Computed values

r2SCAN predicts that Mg<sub>3</sub>Zn<sub>2</sub>O<sub>5</sub> [Immm] has a formation energy from the elements of -2.45 eV/atom.
PET-OMAD-S (machine-learned potential) predicts that CaTl<sub>2</sub>Te<sub>4</sub> [Cccm] has a formation energy from the elements of -0.46 eV/atom.
MACE-MPA-0 (machine-learned potential) predicts that CuPdIn [C2/m] has a formation energy from the elements of -0.27 eV/atom.
LAK predicts that HfSiCSn [P3m1] (remark: doubtful: it includes the strain energy of another functional's geometry) has a formation energy from the elements of 0.61 eV/atom.
OFR2 gives GaWCN [P3m1] a formation energy from the elements of 0.05 eV/atom.
r2SCAN predicts that Mo<sub>3</sub>GaC<sub>2</sub> [P6<sub>3</sub>/mmc] has a formation energy from the elements of -0.06 eV/atom.
TM predicts that Cu2Si2S3O3 [Pmm2] (remark: doubtful: it includes the strain energy of another functional's geometry) has a formation energy from the elements of -1.02 eV/atom.
r2SCAN predicts that TaNi2 [Cmmm] has a formation energy from the elements of -0.12 eV/atom.
HSE06 gives GaAl<sub>2</sub>BP<sub>4</sub> [P3m1] a formation energy from the elements of -0.40 eV/atom.
SCAN predicts that BaRhAg<sub>2</sub> [R3m] (remark: doubtful: it includes the strain energy of another functional's geometry) has a formation energy from the elements of -0.09 eV/atom.
HSE06 gives Mg<sub>4</sub>RhAu [P4/mmm] a formation energy from the elements of -0.48 eV/atom.
r2SCAN predicts that Rh<sub>3</sub>Pd<sub>2</sub>PtO<sub>6</sub> [C2/m] has a formation energy from the elements of -0.73 eV/atom.
r2SCAN predicts that NbCo<sub>2</sub>Cu [P4/mmm] has a formation energy from the elements of 0.04 eV/atom.
PET-OMat-S (machine-learned potential) predicts that VW2S4 [C2/m] has a formation energy from the elements of -0.64 eV/atom.
HSE06 gives Ba2CN2Br2 [C2/m] a formation energy from the elements of -1.58 eV/atom.
LDA gives Ti<sub>2</sub>NbMoSi<sub>4</sub> [Pmm2] (remark: doubtful: it includes the strain energy of another functional's geometry) a formation energy from the elements of -0.43 eV/atom.
LDA gives HfRuCoZn [F-43m] a formation energy from the elements of -0.35 eV/atom.
r²SCAN+D3(BJ)-ATM predicts that tetradymite-type Hf<sub>2</sub>PTe<sub>2</sub> has a formation energy from the elements of -1.18 eV/atom.
r²SCAN+D3(BJ)-ATM predicts that Rb<sub>2</sub>KTeH [P4/mmm] has a formation energy from the elements of -0.87 eV/atom.
r2SCAN gives Ca2HfZrSb4 [P2/m] a formation energy from the elements of -0.95 eV/atom.
PET-MAD-S 1.6 (machine-learned potential) predicts that In<sub>5</sub>PSb<sub>4</sub> [Imm2] has a formation energy from the elements of -0.24 eV/atom.
r²SCAN+SOC gives Au4In7Sb [P-43m] a formation energy from the elements of -0.28 eV/atom.
TPSS predicts that Ba<sub>2</sub>SnBiO<sub>6</sub> [Fm-3m] (remark: doubtful: it includes the strain energy of another functional's geometry) has a formation energy from the elements of -2.11 eV/atom.
TM predicts that PtGeSi [F-43m] has a formation energy from the elements of -0.04 eV/atom.
MS2 gives InAl3P3Sb [P3m1] (remark: doubtful: it includes the strain energy of another functional's geometry) a formation energy from the elements of -0.42 eV/atom.
SevenNet-l3i5 (machine-learned potential) predicts that Sn<sub>3</sub>S<sub>2</sub>Se [P4/mmm] has a formation energy from the elements of -0.41 eV/atom.
r²SCAN+D3(BJ)-ATM+SOC gives Nb<sub>3</sub>AsN [Pm-3m] a formation energy from the elements of -0.59 eV/atom.
rMS-RPBEl gives Ba<sub>10</sub>CaLa [I4/mmm] a formation energy from the elements of 0.06 eV/atom.
r2SCAN gives CdHg4S4Se [R3m] a formation energy from the elements of -0.33 eV/atom.
MACE-MPA-0 (machine-learned potential) predicts that Au<sub>2</sub>Cu<sub>2</sub>Sn [I4mm] has a formation energy from the elements of 0.00 eV/atom.
PBEsol gives Nb<sub>2</sub>Rh<sub>4</sub>ZnHg [Cmmm] a formation energy from the elements of -0.40 eV/atom.
r²SCAN+D3(BJ)-ATM predicts that In3IrAu2 [P4/mmm] has a formation energy from the elements of -0.11 eV/atom.